Simulation summary

HSE06+rVV10 on r2SCAN+rVV10 geometries predicts that single K atom on freestanding 1H-MoSe$_2$ monolayer with an Se divacancy formed by removing the top and bottom Se atoms of one column (adsorption minimum, periodically repeated 79-atom sheet) has an absolute HOMO level on the vacuum scale, atom side of -4.71 eV and a lowest unoccupied molecular orbital (LUMO) energy with respect to the vacuum on the atom's side of the sheet of -3.55 eV. r2SCAN+rVV10 predicts that single K atom on freestanding 1H-MoTe$_2$ monolayer with an Te divacancy formed by removing the top and bottom Te atoms of one column (adsorption minimum, periodically repeated 61-atom sheet) has an absolute HOMO level on the vacuum scale, atom side of -4.09 eV and a lowest unoccupied molecular orbital (LUMO) energy with respect to the vacuum on the atom's side of the sheet of -3.49 eV.